Sr2AuAl [R3m, No. 160], (11-20) slab, 6.7 Å film by r2SCAN+SOC (remark: doubtful: it includes the strain energy of another functional's geometry) → surface energy 0.68 J/m²
TaGe [P2_13, No. 198], (001) slab, 7.6 Å film by r2SCAN+SOC (remark: doubtful: it includes the strain energy of another functional's geometry) → surface energy 2.02 J/m²
TaNiSi [P-62m, No. 189], (10-10) slab, 5.3 Å film by DFT (r2SCAN) → surface energy 2.97 J/m²
Ti3IrRh2 [P4/mmm, No. 123], (110) slab, 8.2 Å film by r2SCAN+D3(BJ) → surface energy 2.60 J/m²
orthorhombic perovskite YScO3, (001) slab, 8.1 Å film by DFT (PBEsol) → surface energy 1.44 J/m²
SrAu2ZnSn [I-4m2, No. 119], (100) slab, 6.6 Å film by PET-OMAD-S (machine-learned potential) → surface energy 0.77 J/m²
Au3Cu [I4/mmm], (100) surface, 9.9 Å film by DFT (r2SCAN) → surface energy 1.16 J/m²
Nb2RuTe4 [C2/m], (110) surface, 7.1 Å film by SevenNet-l3i5 (machine-learned potential) → surface energy 0.51 J/m²